| Formula | Method | Remark | Reaction threshold energy from thermochemistry at 0 K [eV] |
|---|---|---|---|
| dissociative electron attachment to gas-phase TeF yielding F⁻ and Te | ωB97M-V//ωB97X-D3(BJ) | not checked against measurements | 0.17 |